First-principles data

| formula | space group | method | result |
|---|---|---|---|
| orthorhombic Sc14ZrIn | Amm2, no. 38 | r2SCAN | site moments (Zr) 0.15 μB |
| tetragonal Ta4NbIr5 | P4/mmm, no. 123 | r2SCAN | mean Bader charge (Ta) 1.31 e; mean Bader charge (Nb) 1.21 e; mean Bader charge (Ir) -1.29 e |